## (010)-oriented Mg<sub>3</sub>S<sub>2</sub>Se surface (Cc), film 6.1 angstroms in thickness
HISS results
electron affinity (EA): 2.73 eV

## keatite (silicon(IV) oxide), Pd at the Si position (Pd<sub>Si</sub>) (site 1 of 2), 1 out of 12
PBEsol+SOC results
net spin magnetization integrated over the cell: 1.977 μB
largest local spin magnetic moment μ<sub>spin</sub>: 0.791 μB
largest magnitude of the atomic orbital moment μ<sub>L</sub>: 0.017 μB

## CdHg2S2Se (C2), neutral S vacancy, 24-atom cell, from the pure elements
PET-MAD-S 1.6+D3(BJ) (machine-learned potential) results
defect formation energy: 1.71 eV

## CuHfSi<sub>2</sub>, (100)-oriented film, ~7 Å thick
SOGGA results
theoretical band gap E<sub>g</sub>: 0.00 eV

## AcCN2F (P21/m), (010) surface, 12.3 Å film
DFT (PBEsol) results
theoretical band gap E<sub>g</sub>: 3.45 eV

## AlCNb<sub>2</sub> MAX phase, Pd at the Nb position (Pd<sub>Nb</sub>), 1 out of 16
r2SCAN meta-GGA results
substitution energy: 2.13 eV

## (010)-oriented AuBr<sub>5</sub>La<sub>4</sub> surface (C2/m), film 8.1 angstroms in thickness
vdW-DF2 results
remark: doubtful: it includes the strain energy of another functional's geometry
E<sub>surf</sub>: 0.56 J m⁻²

## Ga<sub>6</sub>NbTi (P4/mmm)
r2SCAN meta-GGA results
density of electronic states g(E) within roughly 0.4 eV on either side of the Fermi level: 0.240 states/eV per atom

## yttrium platinum borocarbide (I4/mmm), neutral native C interstitial (C<sub>i</sub>), 30-atom simulation cell, with respect to the elemental phases
HSE06 hybrid DFT results
remark: doubtful: it includes the strain energy of another functional's geometry
defect formation energy: 2.79 eV

## ordered Hf<sub>0.2</sub>Zr<sub>0.8</sub>C (I4/mmm), neutral C vacancy (V<sub>C</sub>) (next to 4 Hf and 2 Zr), periodic cell with 50 atoms
SOGGA results
density of electronic states g(E) within roughly 0.4 eV on either side of the Fermi level: 0.162 states/eV per atom

## beta-Ti3Au (Pm-3n)
rMS-RPBEl results
density of electronic states g(E) within roughly 0.4 eV on either side of the Fermi level: 1.033 states/eV per atom

## ordered LaAl<sub>0.75</sub>In<sub>0.25</sub>Se<sub>2</sub> (Cm)
PET-OMat-S (machine-learned potential) results
v<sub>t</sub> (polycrystal): 2.367 km/s
Debye temperature (elastic): 265.9 K